| Crystal | Symmetry | Method | Result |
|---|---|---|---|
| LaBaLiBr₆ | P-31c | r2SCAN+rVV10 | principal component of the electric field gradient at the lithium site -0.014 ×10²¹ V/m²; asymmetry parameter η of the Li EFG tensor 0.00; unsigned quadrupole coupling constant (QCC) of Li 0.013 MHz; highest zero-field quadrupole resonance frequency of the Li nuclei 0.007 MHz; principal component of the electric field gradient at the barium site 0.077 ×10²¹ V/m²; asymmetry parameter η of the Ba EFG tensor 0.00 |
| ordered Mg₀.₈Zn₀.₂In | P4/mmm | r2SCAN meta-GGA | principal component of the electric field gradient at the zinc site -0.88 ×10²¹ V/m²; asymmetry parameter η of the Zn EFG tensor 0.00; unsigned quadrupole coupling constant (QCC) of Zn 2.59 MHz; highest zero-field quadrupole resonance frequency of the Zn nuclei 0.778 MHz |
| IrMnSrSi₂ | I-4m2 | r2SCAN meta-GGA | principal component of the electric field gradient at the strontium site -4.06 ×10²¹ V/m²; asymmetry parameter η of the Sr EFG tensor 0.00; unsigned quadrupole coupling constant (QCC) of Sr 29.9 MHz; highest zero-field quadrupole resonance frequency of the Sr nuclei 4.99 MHz; principal component of the electric field gradient at the manganese site 0.53 ×10²¹ V/m²; asymmetry parameter η of the Mn EFG tensor 0.00 |
| monoclinic NbYbO₄ | - | r2SCAN meta-GGA | principal component of the electric field gradient at the niobium site -9.19 ×10²¹ V/m²; asymmetry parameter η of the Nb EFG tensor 0.57; unsigned quadrupole coupling constant (QCC) of Nb 71.1 MHz; highest zero-field quadrupole resonance frequency of the Nb nuclei 11.5 MHz |